DFT results

| compound | space group | case | functional | result |
|---|---|---|---|---|
| In2CO | R-3m, No. 166 | - | TPSS | density of states within about 0.2 eV of the Fermi energy 0.184 states/eV per atom; mean Fermi velocity ⟨v_F⟩ 4.916 10⁵ m/s |
| TaNi2 | I4/mmm | +1.5% biaxial strain in the (100) plane | PBE | density of states within about 0.2 eV of the Fermi energy 0.475 states/eV per atom; mean Fermi velocity ⟨v_F⟩ 3.915 10⁵ m/s; strain-induced change in total energy 3.862 meV atom⁻¹; average in-plane normal stress (+ tensile, − compressive) 3.140 GPa |
| PdAuSn8 | C222 | - | vdW-DF-C09 | density of states within about 0.2 eV of the Fermi energy 0.402 states/eV per atom |
| TaNbV3Mn | R3m | -1% biaxial strain in the (0001) plane | PBEsol | density of states within about 0.2 eV of the Fermi energy 0.490 states/eV per atom |